Computed values

We ran r2SCAN+rVV10 on the magnesium gallium chromium sulfide Mg2GaCr3S8 (space group R-3m) and found that its cell volume per atom is 18.8 Å3/atom.

When Zr2CdAl (space group P4/mmm) is calculated with r²SCAN, the cell volume per atom is 20.2 Å3/atom.